When B at the coincidence interface of Cu(111) with Ta-terminated rock-salt TaN(111) (most stable site, one solute atom per 0.72 nm², matched at 13:9 surface cells, rotated by 13.9°, TaN strained by -2.3% and -2.3%) is calculated with r2SCAN (remark: an idealized interface, with no sites tried inside the TaN; the partner has distorted), the distance from the B solute to the nearest Cu atom is 2.15 Å, the distance from the B solute to the nearest Ta atom is 2.26 Å, the Bader charge of the B solute is -0.53 e and the volume of the Voronoi polyhedron around the B solute is 9.5 Å^3.